GaAlBi2 [P3m1], -4.5% uniaxial strain along [0001], other dimensions held by DFT (PBE) → density of states within about 0.2 eV of the Fermi level 0.056 states/eV per atom, energy relative to the unstrained cell 18.02 meV/atom, uniaxial stress, positive in tension -3.950 GPa